DFT results

Q: What does r²SCAN give for vanadium gallium silicide (VGaSi₂) [P-1] (remark: the magnetic order is undecided)?
A: The largest local moment is 0.05 μB, the magnetization is 0.01 T, the unsigned degree of spin polarisation at EF is 2 % and the magnetic energy difference ΔE = E_other − EFM (lowest-energy other order) is 0.0 meV per magnetic atom.

Q: What does r2SCAN+rVV10 give for Ti2OSe2 [I4/mmm]?
A: The formation energy per atom is -1.9 eV/atom.